First-principles data

formula; space group; case; functional; net spin moment of the cell [μB]; largest spin moment on one atom [μB]
RbLiSe; No. 129; neutral H interstitial, 24-atom host supercell; r2SCAN; 1; 0.291